Computed values

[HSE06] calcium copper silicide (CaCu₂Si) (R3̄m, #166), (112̄0) face, 4.1 Å film (remark: doubtful): electron affinity = 3.47 eV
[HSE06] Pt₃GeBi₅, thin film exposing the (101̄0) face, about 11 Å thick (on the ordered crystal's own axes), with As for the outermost Bi: computed bandgap = 0.00 eV
[r²SCAN] Sc2ZnAl3 (R-3m), Hf substituting for Sc, 1 in 8: cell parameter a = 5.329 Å, c = 12.77 Å, average distance from the dopant site to its 16 nearest neighbors = 3.119 Å, relative change in volume per atom = -0.659 %
[LDA] lanthanum nickel germanide (LaNiGe₂) (Pnma, #62), (001) face, 10.5 Å film: DOS within ~0.2 eV of EF = 0.605 states/eV per atom
[r²SCAN] thallium gallium oxide (TlGaO₂) (Ima2, #46): cell parameter a = 5.781 Å, lattice parameter b = 8.068 Å, c = 5.386 Å
[HSE06] (110) intermetallic TiIrZn₂ surface (F4̄3m, #216), 8.6 Å film (remark: doubtful: it includes the strain energy of another functional's geometry): surface formation energy = 1.68 J/m^2
[r²SCAN] (311) molybdenum dioxide surface (Fm3̄m, #225), 8.9 Å film: maximum local spin moment = 1.428 μB
[r²SCAN] tetragonal cesium superoxide: cell parameter a = 4.371 Å, c = 7.251 Å; vs measured: a = 6.28 Å (tetragonal, powder X-ray diffraction)